Calculated properties

monoclinic CoNiO4Pd2 (P2/m, #10), uniaxially strained by -4.5% along [001], zero transverse strain by LDA => theoretical band gap 0.00 eV
trigonal ordered InP0.5Sb0.5 (P3m1, #156), uniaxially strained by +1.5% along [0001], zero transverse strain by LDA => energy relative to the unstrained cell 2.235 meV/atom, uniaxial stress, positive in tension 1.618 GPa
MoNi (R-3m) by PBEsol => lowest optical phonon at the zone centre (negative if imaginary) 109.7 cm⁻¹
rhombohedral C2NbSi (R3m, #160) by rev-vdW-DF2 (remark: doubtful: it includes the strain energy of another functional's geometry) => formation energy 0.11 eV per atom
orthorhombic CuNb (Cmcm, #63) by AM05 => formation energy 0.08 eV per atom
GaAl2N3 (Immm), -2% biaxial strain in the (001) plane by PBE => energy relative to the unstrained cell 13.98 meV/atom, mean in-plane stress, positive in tension -12.83 GPa
InGa3Se3S (P3m1) by LDA => mean electron effective mass 0.11 electron masses
monoclinic Ni7PdSi8 (Cm, #8), -3% biaxial strain parallel to (001), zero out-of-plane strain by PBEsol => density of states within about 0.4 eV of the Fermi level 0.270 states/eV per atom, energy relative to the unstrained cell 32.64 meV/atom, mean in-plane stress, positive in tension -15.23 GPa